First-principles data

(0001)-oriented wurtzite Ga0.67Sc0.33N between short-circuited nitrogen-terminated VN(111) electrodes, abrupt single-domain model, film of 8 cation layers, zigzag-chain ordering of the minority cation, NaCl-type VN coherently strained to the film, at the interface where P points from the electrode into the film | r2SCAN+rVV10 (remark: not checked against measurements; an electrode reconstructed) | areal density of contacts from the film's Sc to the electrode's N 3.5 per nm² | shortest length of contacts from the film's Sc to the electrode's N 2.59 Å | mean length of contacts from the film's Sc to the electrode's N 2.59 Å | areal density of contacts from the film's Ga to the electrode's V 7.0 per nm² | shortest length of contacts from the film's Ga to the electrode's V 2.90 Å | mean length of contacts from the film's Ga to the electrode's V 2.98 Å